DFT results

crystal	system	method	remark	result
reaction Ir(EtCp)(cod)* → Ir(EtCp)* + cod* on Ir(111) precovered with 5.6 NH per nm²	1.61 nm² cell, cod: 1,5-cyclooctadiene	harmonic transition-state theory on optB88-vdW//rev-vdW-DF2	the same calculation in rev-vdW-DF2 missed its lab check on clean surfaces' barriers; the layer has a lower arrangement that the search missed; the search may have missed a lower arrangement of the layer; the path may rise further; only an estimate, as no saddle converged; may be too fast, as any rise to the separated fragments isn't counted; DFT didn't follow the whole path	log10 k_f(200 °C) in s⁻¹ -10.9; log10 k_f(300 °C) in s⁻¹ -6.6; log10 k_f(400 °C) in s⁻¹ -3.6; log10 of the unblocked reaction probability per gas-surface encounter at 300 °C (no blocking by the layer) -13.5
the reaction AlH3(N(CH3)3)* → AlH2(N(CH3)3)* + H* on Mo(110) precovered with 2.9 (CH3)3CN per nm²	1.75 nm² cell	harmonic transition-state theory on rev-vdW-DF2	this method missed its lab check on clean surfaces' barriers; it may split as it lands; may be too fast, as any rise to the separated fragments isn't counted	log10 k_f(200 °C) in s⁻¹ 11.9; log10 k_f(300 °C) in s⁻¹ 12.2; log10 k_f(400 °C) in s⁻¹ 12.4
CH3OH* dissociating to CH3O* + H* on Ru(0001) at 1.9 chd/nm²	1.59 nm² cell, chd: 1,3-cyclohexadiene	harmonic transition-state theory on RPBE//rev-vdW-DF2	the reactant is unbound in this method, so this means little	log10 k_f(200 °C) in s⁻¹ 7.5; log10 k_f(300 °C) in s⁻¹ 8.4; log10 k_f(400 °C) in s⁻¹ 9.1
reaction HfH(cyclo[CCHCHCHCH])Cp(NH)* → Hf(cyclo[CCHCHCHCH])Cp(NH)* + H* on Hf/N-terminated HfN(100)	-	harmonic transition-state theory on r²SCAN+rVV10//rev-vdW-DF2	the same calculation in rev-vdW-DF2 missed its lab check on barriers	log10 k_f(200 °C) in s⁻¹ 5.9; log10 k_f(300 °C) in s⁻¹ 7.1; log10 k_f(400 °C) in s⁻¹ 8.0; log10 k_b (s⁻¹ per site, unit coverages) at 300 °C 9.7
reaction Ru(C6H6)(chd)* → Ru(chd)* + C6H6* on Al-terminated RuAl(100) precovered with 16.1 H per nm²	1.61 nm² cell, chd: 1,3-cyclohexadiene	harmonic transition-state theory on RPBE//rev-vdW-DF2	DFT didn't follow the whole path; may be too fast, as any rise to the separated fragments isn't counted	log10 k_f(200 °C) in s⁻¹ 0.2; log10 k_f(300 °C) in s⁻¹ 2.5; log10 k_f(400 °C) in s⁻¹ 4.1
the reaction ZrCl* + H* → Zr* + HCl* on Al-terminated D023-ZrAl3(110)	-	harmonic transition-state theory on optB88-vdW//rev-vdW-DF2	the same calculation in rev-vdW-DF2 missed its lab check on barriers; a lower minimum lies just before the saddle; no saddle was found on the path	log₁₀(k_1/s⁻¹), forward step, per site with θ = 1 for each adsorbed reactant, T = 200 °C -14.5; log₁₀(k_1/s⁻¹), forward step, per site with θ = 1 for each adsorbed reactant, T = 300 °C -9.4; log₁₀(k_1/s⁻¹), forward step, per site with θ = 1 for each adsorbed reactant, T = 400 °C -5.8
Si2H6* splitting into 2 SiH3* on Si-terminated CoSi2(111) precovered with 9.9 Cl per nm²	1.12 nm² cell	harmonic transition-state theory on r²SCAN+rVV10//rev-vdW-DF2	the same calculation in rev-vdW-DF2 missed its lab check on clean surfaces' barriers; the surface itself rearranges; the layer has a lower arrangement that the search missed; the layer rearranges into a higher form than its reference, and a lower one may exist; may include a further rebuilding of the surface; no saddle, and the path may rise further	log10 k_f(200 °C) in s⁻¹ -33.4; log10 k_f(300 °C) in s⁻¹ -25.3; log10 k_f(400 °C) in s⁻¹ -19.5
surface step AlH(CH3)2(ads) → AlH(CH3)(ads) + CH3(ads) on Al/Ni-terminated NiAl(110) with a preadsorbed PF3 coverage of 3.2 nm⁻²	0.94 nm² cell	harmonic transition-state theory on optB88-vdW//rev-vdW-DF2	the same calculation in rev-vdW-DF2 missed its lab check on clean surfaces' barriers	log10 k_f(200 °C) in s⁻¹ 8.5; log10 k_f(300 °C) in s⁻¹ 9.2; log10 k_f(400 °C) in s⁻¹ 9.7; log10 k_b (s⁻¹ per site, unit coverages) at 300 °C 8.4; log10 of the unblocked reaction probability per gas-surface encounter at 300 °C (no blocking by the layer) 0.0
reaction Rh(acac)(cod)* → Rh(CH3C(O)CHC(CH2)O)(cod)* + H* on Rh(111) precovered with 11.4 Al per nm²	1.57 nm² cell, acac: acetylacetonate, cod: 1,5-cyclooctadiene	harmonic transition-state theory on optB88-vdW//rev-vdW-DF2	the same calculation in rev-vdW-DF2 missed its lab check on clean surfaces' barriers; a bond is so stretched that an adsorbate may be little more than its pieces; the layer has a lower arrangement that the search missed; the surface itself rearranges; the search may have missed a lower arrangement of the layer; may be too fast, as any rise to the separated fragments isn't counted	log10 k_f(200 °C) in s⁻¹ -2.9; log10 k_f(300 °C) in s⁻¹ -0.2; log10 k_f(400 °C) in s⁻¹ 1.8
the reaction MoCl4* → MoCl3* + Cl* on Si-terminated tetragonal MoSi2(112) precovered with 7.3 H per nm²	1.24 nm² cell	harmonic transition-state theory on rev-vdW-DF2	this method missed its lab check on clean surfaces' barriers; the layer rearranges into a higher form than its reference, and a lower one may exist; may be too fast, as any rise to the separated fragments isn't counted	log10 k_f(200 °C) in s⁻¹ 10.9; log10 k_f(300 °C) in s⁻¹ 11.3; log10 k_f(400 °C) in s⁻¹ 11.5; log10 of the unblocked reaction probability per gas-surface encounter at 300 °C (no blocking by the layer) 0.0